Calculated properties

At the LAK on r2SCAN geometries level, a Ga atom (bonded to 5 O; to 4 O without the defect; 2.37 Å from the defect) at interstitial H (charge -1; as a hydroxyl; nearest metals Ga at 2.4 Å, Ga at 2.7 Å, In at 2.7 Å, Ga at 2.8 Å and In at 3.2 Å) in non-crystalline In-Ga oxide of metal composition In:Ga = 1:5 (remark: such values missed their lab check; a learned potential made the glass; it may ionize in a larger cell; metals trap two of the electrons, and in HSE06 such forms are almost never as stable as charge +1; the sign means little, as η is near 1) shows a quadrupole coupling C_Q of ⁷¹Ga of 16.9 MHz.